First-principles data

K₄PdPtS₄ (space group Cm, No. 8) by DFT-HSE06 (remark: doubtful: it includes the strain energy of another functional's geometry) -> alloy formation enthalpy from the Cmc21 parent compounds K₂PdS₂ and K₂PtS₂ 0.042 meV/atom